DFT results

Calculations on Si-H scission by H2O (aq., Si(GeH3)2(SiH3)-H cluster for SiGe) (microsolvated by 3 additional waters, in pure water, associative channel) with PBE0-D3(BJ)/SMD//B3LYP-D4 (remark: this method missed its lab check) yield a Gibbs energy barrier at 25 °C (largest rise from the reactants or any minimum reached first) of 128.5 kJ/mol and a log10 of the Eyring rate per bond in s⁻¹ (25 °C, in pure water) of -9.7.
With r2SCAN+rVV10, we obtain for an isolated slab with 5 metal-atom layers built from bulk P42/nmc HfO2 in the (101) orientation (Miller indices referred to a 3.6 × 3.6 × 5.2 Å cell, 3 NH3 adsorbed per 45 Å² surface cell on each side) (remark: not checked against measurements) an energy of the crystal that it was cut from relative to the bulk monoclinic (P21/c) phase of 127.8 meV per cation.
With LAK + Boltzmann transport with a constant mean free path, we obtain for intermetallic La3Ga (#221) (r2SCAN lattice parameters and atomic positions) (remark: the same calculation in r2SCAN missed its lab check; the lattice has imaginary phonons at 295 K in one or more functionals) an apparent carrier density from the size of the mean Hall coefficient at 295 K of 4.19 ×10²² cm⁻³ and a Hall mobility at 295 K per nm of mean free path of 1.31 cm²/(V s).
Calculations on the aqueous reaction H3PO4 + Ti(NH2)3(NHTi(NH2)3) → Ti(NH2)4 + Ti(NH2)3(OP(O)(OH)2) (undissociated molecules at 1 mol/L in pure water, no explicit solvent) with PBE0-D3(BJ)/SMD//B3LYP-D4 (remark: checked against only a few measurements) yield a Gibbs energy of reaction at 25 °C of -115.8 kJ/mol.
Calculations on wurtzite Al0.75Sc0.25N with substitutional Be on 18.8% of cations, charge-compensated by N vacancies on 6.25% of the N sublattice (zero stress, one Al27Sc12Be9N45 SQS supercell, best unconstrained minimum-energy path found for switching 48 f.u.) with LDA (remark: not checked against measurements) yield a switching barrier of 32.1 meV per formula unit.
Calculations on the aqueous cleavage of the Si-H bond of SiH(GeH3)F-H (a cluster model of SiGe) by HF (3 further explicit waters, etchant at 1 mol/L, associative path) with LC-ωPBE-D3(BJ)/SMD//B3LYP-D4 (remark: this method missed its lab check; the change with temperature is unreliable) yield a log10 of the Eyring rate per bond in s⁻¹ (80 °C, 1 mol/L of etchant) of 1.8.
With r2SCAN ΔSCF on r2SCAN+rVV10 geometries, we obtain for a Si atom (in Br3Si; bonded to 3 Br, and to Ni of the surface) of reacted SiBr4 (split into Br3Si (on Al and Ni) and Br (on Al and Ni)) on bare NiAl(110) (coverage 1.08 per nm²) (remark: not checked against measurements; other products may be lower) a core-level Si 2p3/2 binding-energy shift (relative to Si bonded to 4 Br in gaseous SiBr4, after adding the adsorbate-free surface's work function) of -3.47 eV, an initial-state part of the Si 2p3/2 shift (relative to Si bonded to 4 Br in gaseous SiBr4, after adding the adsorbate-free surface's work function) of -0.88 eV and a final-state (screening) part of the Si 2p3/2 shift (relative to Si bonded to 4 Br in gaseous SiBr4, after adding the adsorbate-free surface's work function) of -2.59 eV.
Calculations on the reactant complex of the gas-phase reaction Si(CH3)3(N(CH3)2) + Si(OH)(CH3)(OSiH3)2 → Si(CH3)(OSiH3)2(OSi(CH3)3) + HN(CH3)2 (singlet; second reactant: a molecular model of a silanol beside a methyl; surface modeled: a low-k organosilicate) with ωB97X-D3(BJ) yield an entropy at 298 K and 1 bar relative to the separated reactants of -199.4 J/(mol K) and a total Hirshfeld charge on the first reactant's atoms of 0.14 e.
With PBE0-D3(BJ)//ωB97X-D3(BJ), we obtain for the gas-phase dissociation BF(OH2) → BF + H2O (remark: not checked against measurements; the neutral has a lower form) a bond dissociation energy at 0 K of 0.06 eV.
With r2SCAN+rVV10, we obtain for the band of the symmetric N-H stretch of weakly hydrogen-bonded NH2 bonded to Al (4 modes per cell) at the reacting site before the step N-H* + Hf(NMe2)4 → N-Hf(NMe2)3* + HNMe2 on NH2/H-terminated AlN(10-10) (one NH2 on each surface Al, one H on each surface N) (A_cell = 0.9 nm²) (remark: not checked against measurements) an infrared intensity (per cell, field normal to the surface) of 0.8 km/mol.
With RPBE//rev-vdW-DF2, we obtain for the reaction Si2H6* → 2 SiH3* on Mo(110) precovered with 7.1 F per nm² (1.12 nm² cell) (remark: not checked against measurements; the layer rearranges into a higher form than its reference, and a lower one may exist; an adsorbate has partly split; an adsorbed state may be short-lived; it may split as it lands) a reaction energy (each species adsorbed separately) of -0.56 eV.
Calculations on the step in which adsorbed CoCl2 and adsorbed Zn react to give adsorbed CoCl and adsorbed ZnCl on Co(0001) with rev-vdW-DF2 (remark: this method puts whole depositions too far uphill) yield a reaction energy (each species adsorbed separately) of 0.36 eV.
With r²SCAN, we obtain for an O atom (bonded to 1 In and 2 Ga; 3.29 Å from the defect) at interstitial H (charge -1; as H on metal; nearest metals In at 1.8 Å, In at 2.1 Å, Zn at 2.6 Å, Ga at 3.1 Å and In at 3.2 Å) in amorphous In-Ga-Zn oxide (In:Ga:Zn = 3:1:2) (remark: such values missed their lab check; a learned potential made the glass; usually not the lowest form at this charge) a quadrupole coupling C_Q of ¹⁷O of 5.50 MHz and a field-gradient asymmetry η of 0.31.
Calculations on Y incorporated on the Zr sublattice in m-ZrO2 with r²SCAN (remark: this charge state isn't settled) yield a Bader charge of the Y atom (defect charge +1) of 2.23 e.
With r2SCAN + T-matrix and Boltzmann transport, we obtain for Zn on Si's site in 3C-SiC (F-43m) (neutral, 2 unpaired electrons, 1e20 defects/cm³) (remark: this method missed its lab check; leaves out scattering by the defect's spin or reorientation; may not be converged in the phonon mesh; rough, as its spin state depends on the k-points) a lattice thermal conductivity at 200 K of 264 W/(m K), a lattice thermal conductivity at 400 K of 156 W/(m K) and a lattice thermal conductivity at 600 K of 114 W/(m K).
Calculations on the surface reaction CH2C(CH2)NH_ads → CH2C(CH2)N_ads + H_ads on single-crystal Cu(111) with harmonic transition-state theory on r2SCAN+rVV10//rev-vdW-DF2 (remark: the same calculation in rev-vdW-DF2 missed its lab check on barriers) yield a log10 of the forward rate constant in s⁻¹ (200 °C) of -2.9, a log10 of the forward rate constant in s⁻¹ (300 °C) of -0.1, a log10 of the forward rate constant in s⁻¹ (400 °C) of 1.9 and a log10 of the backward rate constant in s⁻¹ (300 °C, per site at unit coverages) of 3.8.